According to r2SCAN+rVV10, monoclinic LiCuF₄ in P2₁/c has a ρ of 3.87 g/cm^3, a formation energy ΔE_cp relative to the most competing phases of 56 meV atom⁻¹ and a cohesive energy of 3.72 eV/atom.
At the HSE06 with spin-orbit coupling level, hexagonal BaAgSb in P6₃/mmc shows a minimum direct gap minus fundamental gap from HSE06 with spin-orbit coupling of 0.49 eV and a decrease in the HSE06 bandgap on including SOC of 0.19 eV.
At the PBEsol+U+V level, tetragonal strontium copper oxychloride in I4/mmm (element: Cu) shows a mean linear-response U of 9.75 eV, a metal–ligand Hubbard ⟨V⟩ (LR) of 0.76 eV and a PBEsol+U+V d-orbital weight at the VBM of 4 %.
At the HSEsol level, orthorhombic BaAg₂SnTe₄ in I222 shows a calculated energy band gap of 0.11 eV.
According to r2SCAN+rVV10, Mg2ZnP2 in P3m1 has a V/N of 18.1 Å³/atom.
At the GGA-PBE level, tetragonal Cs₄Rb₂Se₃ in P4₂/mnm shows a net magnetization of 0.00 μB per atom.
According to r²SCAN, tetragonal LiNiCrF₆ in P4₂nm has a ρ of 4.04 g/cm^3, a formation energy ΔE_cp relative to the most competing phases of -15 meV atom⁻¹ and a cohesive energy of 4.53 eV/atom.
At the HSE level, Ho2O3 in P-3m1 (remark: 4f levels left out) shows a calculated minimum vertical gap between the valence and conduction bands of 6.10 eV. As measured, Ho2O3 (Ia-3) has a band gap of 5.3 eV.
At the r²SCAN level, hexagonal Ca₃Ni₁₁B₄ in P6/mmm shows a net magnetization of 0.00 μB per atom.
According to r2SCAN+rVV10, tetragonal Ag₂Cu₂O₃ in I4₁/amd has a ρ of 7.13 g/cm^3, a formation energy ΔE_cp relative to the most competing phases of 17 meV atom⁻¹ and a cohesive energy of 3.83 eV/atom.
At the r²SCAN level, β-quartz-type ferric phosphate shows a ρ of 2.61 g/cm^3, a formation energy ΔE_cp relative to the most competing phases of 31 meV atom⁻¹ and a cohesive energy of 5.32 eV/atom. In the lab, FePO4 (phase not stated) shows a density of 3.04 g/cm³.
At the PBEsol against the same mixture level, monoclinic LiLu₅Ti₂O₁₂ in P2₁/c (compare: mixture) shows a PBEsol decomposition energy ΔE_decomp (compound minus competing-phase mixture) of 40 meV atom⁻¹.